Calculated properties

delafossite LaCuO2 (space group R-3m, rhombohedral), under biaxial strain of -3% in the (11-20) plane
functional: vdW-DF
remark: doubtful
hole effective mass (harmonic mean over directions): 2.027 m0

tetragonal CHN, pressurized to 4 GPa
functional: MS-PBEl
remark: doubtful
hole effective mass (harmonic mean over directions): 2.048 m0